DFT results

At the r²SCAN+D3(BJ) level, Al3As2Sb (P3m1) (+1.5% uniaxial strain along [0001], other dimensions held) shows an energy relative to the unstrained cell of 2.416 meV/atom and a uniaxial stress, positive in tension of 2.072 GPa.
At the DFT (PBEsol) level, orthorhombic AgAlCuPt (#47) shows a formation energy of -0.37 eV/atom.
According to DFT-LDA, orthorhombic Pb2S2SnTe (#71) (-1.5% isotropic strain within the (001) plane) has an energy relative to the unstrained cell of 4.171 meV/atom and a mean in-plane stress, positive in tension of -1.717 GPa.
According to DFT (PBE), tetragonal BaCdMoO8W (#82) has a theoretical band gap of 2.71 eV.
At the PBE+U level, MgGd2Pd2 (P4/mbm) shows a formation energy of -0.72 eV/atom.
According to DFT (PBE), rhombohedral Al2LaLuO6 (#155) (ε_[0001] = +1%, uniaxial) has a theoretical smallest direct gap of 5.101 eV.
According to PET-OMat-S (machine-learned potential), cubic BTO (#221) (+1.6% biaxial strain parallel to (001), zero out-of-plane strain) has an energy relative to the unstrained cell of 7.485 meV/atom and a mean in-plane stress, positive in tension of 5.474 GPa.
At the DFT-LDA level, Mo2S3Te (P3m1) (+1% uniaxial strain along [11-20]) shows a volume of 18.7 Å³/atom.